Computed values

Cu2MgO4 (I41/amd) was studied in r2SCAN, where its atomic volume equals 11.2 Å³/atom.
Within r2SCAN, FeNiCu₂ (R3m, no. 160) is found to have an atomic volume of 11.3 Å³/atom.
Within r2SCAN+rVV10, C₁₈H₂₈Cl₂F₁₀P₂Pd (P1̄, no. 2) is found to have an atomic volume of 10.0 Å³/atom.
Zn2MnCl6 (C2/c) was studied in r2SCAN+U+rVV10, where its atomic volume equals 23.1 Å³/atom.
Within r2SCAN, NbVAs (Pnma, no. 62) is found to have an atomic volume of 15.2 Å³/atom.
Within r2SCAN, Mo2AsP3 (Cm) is found to have an atomic volume of 15.3 Å³/atom.
Within r2SCAN+rVV10, Tl₂SrUS₄ (P2/m, no. 10) is found to have an atomic volume of 27.7 Å³/atom.
Sr₂YMn₂AlO₇ (Ima2, no. 46) was studied in r2SCAN+U, where its atomic volume equals 13.8 Å³/atom.